We ran HSE06 on r2SCAN geometries on an In atom (neighbours O at 2.03, 2.13, 2.14, 2.14 and 2.59 Å; nearest metal In at 3.15 Å; 5.29 Å from the defect) at an O vacancy holding one H (charge 0; as H on metal; the missing O was bonded to 2 In, 1 Ga and 1 Zn; nearest metals Ga at 1.8 Å, Zn at 1.8 Å, In at 2.3 Å, In at 3.5 Å and In at 3.6 Å) in a-InGaZnO4 (cooling rate 270 K/ps) (remark: not checked against measurements; a learned potential made the glass; this method's Ga and In couplings were 30 to 70% too small in two measured radicals; the isotropic part lacks core polarization; this form is never the stable one in HSE06) and found that its isotropic ¹¹⁵In HFCC is 301 MHz, its principal value of A(¹¹⁵In) with the smallest magnitude is 280 MHz, its ¹¹⁵In hyperfine interaction along the principal axis of second-strongest coupling is 284 MHz and its ¹¹⁵In hyperfine interaction along the principal axis of strongest coupling is 339 MHz.